Simulation summary

| Formula | Symmetry | System | Method | Remark | Result | measured |
|---|---|---|---|---|---|---|
| fluorite-type cobalt disilicide | - | - | MACE-MPA-0 (machine-learned potential) | without LO-TO splitting | highest zone-center phonon 316 cm⁻¹ | - |
| CdAl2HfO6 | No. 164 | -1.5% biaxial strain in the (0001) plane | PET-MAD-S 1.6 (machine-learned potential) | - | energy relative to the unstrained cell 4.056 meV/atom; mean in-plane stress, positive in tension -3.918 GPa | - |
| Ni3Cu | No. 65 | - | LDA | - | calculated band gap 0.00 eV | - |
| PtCoNi2Si2 | No. 156 | - | LDA | - | volume 11.2 Å³ per atom | - |
| W2MoSi6 | No. 21 | -2% biaxial strain in the (001) plane | PBEsol | - | energy relative to the unstrained cell 15.93 meV/atom; mean in-plane stress, positive in tension -9.913 GPa | - |
| BeAl2P2S | No. 187 | on the lattice of BeSc2P2S | PBE | doubtful | hole mass (harmonic mean over directions) 0.426 m_e | - |
| HfTiO4 | I-4m2 | -1.6% biaxial strain in the (001) plane | PBE | - | volume 12.7 Å³ per atom | - |
| Sc5In2N7 | No. 139 | - | PET-OMat-S (machine-learned potential) | - | shear modulus (Hill average) 123.5 GPa; Young's modulus (Hill average) 301.9 GPa; elastic constant C11 375.3 GPa; elastic constant C12 66.83 GPa; elastic constant C13 113.0 GPa; elastic constant C33 298.2 GPa | - |
| CoAgCu | P3m1 | -4.5% biaxial strain in the (0001) plane | r2SCAN | - | density of states within about 0.4 eV of the Fermi level 0.486 states/eV per atom; largest spin moment on one atom 1.878 μB | - |
| SnGe | P63/mmc | - | PET-OMAD-S (machine-learned potential) | - | lowest optical phonon at the zone centre (negative if imaginary) 67.24 cm⁻¹ | - |
| lithium aluminum nitride | No. 141 | - | HSE06@PBE | - | calculated smallest direct gap 1.444 eV | Li3AlN2 (cubic, Ia-3): band gap 4.4 eV |
| HfTiSn2O8 | No. 156 | +1% uniaxial strain along [0001] | PBEsol | - | volume 28.4 Å³ per atom | - |